Simulation summary

At the PBEsol level, TiMo2Si2C5 (R3m) (+2% biaxial strain in the (0001) plane) (remark: without LO-TO splitting) shows a highest Γ-point phonon frequency of 758 1/cm.